Computed values

[r2SCAN] SrGaAl3 (space group I4mm, no. 107): formation enthalpy = -0.35 eV atom⁻¹